Y16Hf15GeO56 (R-3m, No. 166) / r2SCAN / formation energy: -3.8 eV/atom
CdInAsS (Pca21, No. 29) / r2SCAN+rVV10 / formation energy: -0.6 eV/atom
Li4Ag3 (Immm, No. 71) / r2SCAN / formation energy: -0.1 eV/atom
Hg2Cd2ZnTe5 (Cm, No. 8) / r2SCAN+rVV10 / formation energy: -0.4 eV/atom
NbAl (Cmmm, No. 65) / r2SCAN / formation energy: -0.4 eV/atom
PrYMg6 (R-3m) / r2SCAN / formation energy: -0.1 eV/atom
Er2Mo3Si4 (P21/c, No. 14) / r2SCAN / formation energy: -0.7 eV/atom
Ge4SeS3 (P-1, No. 2) / r2SCAN+D4 / formation energy: -0.3 eV/atom